DFT results

[rev-vdW-DF2] the reaction MoCl4* + SiCl3* → MoCl3* + SiCl4* on Si-terminated Mo5Si3(110) (remark: this method puts whole depositions too far uphill; a bond is so stretched that an adsorbate may be little more than its pieces): ΔE_rxn (species adsorbed separately) = 0.26 eV
[r2SCAN+rVV10] fluorinated bixbyite Y2O3(111), with 9.3 F per nm², etch step *YF3 + *O + HF(g) + H2O(g) → *YF3-F + *O-H + H2O(g) (HF splitting its H-F bond over YF3 and O, with H2O as the proton's relay), supercell cross-section 1.94 nm² (remark: not checked against measurements; an adsorbed atom ends beneath the surface; the surface has many forms, and lower ones may exist): energy of the separated products relative to the separated reactants for the best site found = -0.74 eV
[RPBE//rev-vdW-DF2] dissociation SiH2Cl2* → SiHCl2* + H* on the mixed Ru/Si-terminated RuSi(110) surface (CsCl structure) precovered with 2.1 tmm per nm², 0.97 nm² cell, tmm: trimethylenemethane (remark: not checked against measurements; the surface itself rearranges; the layer rearranges into a higher form than its reference, and a lower one may exist; an adsorbed state may be short-lived; it may split as it lands): ΔE_rxn (species adsorbed separately) = -0.66 eV
[RPBE//r2SCAN+rVV10] adsorbate-free Ti(0001), reaction CoCp(CO)2 → Co(C5H5)(CO)* + CO* (dissociative adsorption), periodic surface cell, 1.19 nm² (remark: not checked against measurements; its electronic state is in doubt; r2SCAN+rVV10's magnetism here may be an artefact): energy of the product relative to the separated reactants = -4.35 eV, best-site reaction energy, separated reactants to product (best of the sites found) = -5.00 eV
[RPBE//r2SCAN+rVV10] hexacoordinate site on the (100) face of ScF3, ligand transfer F* + SiCl2(CH3)2 → Cl* + SiFCl(CH3)2, which hands Cl to a top Sc atom (originally bonded to 6 F), 1.62 nm^2 surface supercell (remark: not checked against measurements; other bonds change too): ΔE_r from isolated reactants to desorbed products = -0.01 eV, energy of reaction from the isolated reactants to the adsorbed products, without desorption = 0.00 eV, desorption energy of the volatile product = -0.01 eV
[r2SCAN+rVV10//rev-vdW-DF2] reaction MoH2(NH3)Cp2* → MoH(NH3)Cp2* + H* on Mo/N-terminated β-Mo2N(001) (remark: this method puts whole depositions too far uphill; an adsorbate's ring lies on the surface, and has nearly left its metal): ΔE_rxn (species adsorbed separately) = 0.14 eV
[rev-vdW-DF2//r2SCAN+rVV10] amorphous Ta2O5 with 4.7 OH per nm², reaction O-H* + O-Ti(OiPr)3* → (O)2Ti(OiPr)2* + iPrOH (later ligand exchange; following O-H* + Ti(OiPr)4 → O-Ti(OiPr)3* + iPrOH; the grafted Ti is bonded to two O and one OH of the surface), 1.27 nm² cell (remark: not checked against measurements; one patch of a glass that a learned potential made; the initial surface has a lower form): reaction energy to the separated products = 1.58 eV, E_rxn to the isolated products, best site sampled = 0.73 eV, ΔE_r to the adsorbed product state, prior to desorption = -0.09 eV
[HSE06-D3(BJ)//r2SCAN+rVV10] hydroxylated α-Al2O3(0001), with 15.3 bridging OH per nm², reaction O-H* + O-Ta(NMe2)4* → (O)2Ta(NMe2)3* + HNMe2 (later ligand exchange; following O-H* + Ta(NMe2)5 → O-Ta(NMe2)4* + HNMe2; the grafted Ta is bonded to one O of the surface), 1.37 nm² cell (remark: not checked against measurements): reaction energy to the separated products = -0.56 eV, energy of reaction to the separated products at the best site found = -0.71 eV, energy change to the adsorbed products, before desorption = -0.86 eV, E_des of the gas-phase product = 0.29 eV